According to HSE06 hybrid DFT, orthorhombic FrTl₃Cl₄ [Cmmm] has a calculated energy band gap of 3.7 eV.